Within r²SCAN+U, monoclinic Ca2InMoO6 in P21/c is found to have an electron band mass of 7.10 m_e.
Within r²SCAN+rVV10, monoclinic C10H17O2PS in C2 is found to have an energy above the hull (EAH) of 137 meV per atom, an E_coh per atom of 4.41 eV per atom and a density of 1.39 g/cm3.
Within r²SCAN+rVV10, KNpH2Cl8 in P-1 is found to have a N_V (300 K) of 1.2e+21 cm^-3 and an energy offset ΔE to the next same-spin valence band of 0.33 eV.
Within DFT-r2SCAN, monoclinic Ca2Sn2Zn in C2/m is found to have a N(E_F) of 0.21 per eV per atom.
Within DFT-r2SCAN, Ti2WSn in P4/mmm is found to have an elastic stiffness C11 of 223 GPa, an elastic stiffness C12 of 141 GPa, an elastic stiffness C13 of 113 GPa, an elastic stiffness C33 of 239 GPa, an elastic stiffness C44 of 83.5 GPa and an elastic stiffness C66 of 68.8 GPa.
Within DFT-r2SCAN, tetragonal Pt12TiY3 in P4/mmm is found to have an average Bader charge of Y of 1.80 e, an average Bader charge of Ti of 1.71 e and an average Bader charge of Pt of -0.59 e.
Within DFT-r2SCAN, tetragonal Au4Ba5Zn in P4/mmm is found to have a zinc electric field gradient (V_zz) of 1.23 ×10²¹ V/m², an asymmetry parameter of the electric field gradient at Zn of 0.00, a magnitude of the Zn quadrupole coupling constant of 3.63 MHz and a highest ν_NQR(Zn) of 1.09 MHz.
orthorhombic B4HoOs in Pbam was studied in DFT-r2SCAN, where its real part of the dielectric function at 633 nm equals 9.4 and its imaginary part of the dielectric constant at a wavelength of 633 nm equals 11.
rhombohedral CuPt2Si4 in R-3m was studied in DFT-r2SCAN, where its imaginary dielectric function ε_2 (interband only) at 3 eV equals 11 and its imaginary dielectric function ε_2 (interband only) at 5 eV equals 8.8.
trigonal As2CaCu2Sr in P-3m1 was studied in DFT-r2SCAN, where its shear modulus of elasticity equals 48.2 GPa, its Young's modulus (Y) equals 117 GPa, its Poisson ratio equals 0.21, its density equals 5.33 g/cm3, its modulus of hydrostatic compression equals 64.6 GPa and its universal elastic anisotropy (A_U) equals 0.44.
Rb2TeSe2 in Cmc21 was studied in r²SCAN+rVV10, where its shear modulus of elasticity equals 11.6 GPa, its Young's modulus (Y) equals 28.7 GPa, its Poisson ratio equals 0.24, its density equals 4.40 g/cm3, its modulus of hydrostatic compression equals 18.4 GPa and its universal elastic anisotropy (A_U) equals 0.16.
AgH2I3 in P-1 was studied in r²SCAN+rVV10, where its first-neighbor distance r(H–I) equals 1.65 Å and its first-neighbor distance r(Ag–I) equals 2.82 Å.